Simulation summary

one-shot HSE06 on r2SCAN+rVV10 orbitals and geometries gives a Pca2_1 Hf0.5Zr0.5O2 (010) slab in vacuum (6 cation layers) (polar axis c, Hf and Zr in alternate planes, 2×1 cell, bare, doped with 2 N for O and 1 O vacancy per 53 Å² cell, dopants in the outermost cation layer) (remark: not checked against measurements) a N solution energy E_sol (NH3 as source, H2O as by-product) of 2.466 eV per N.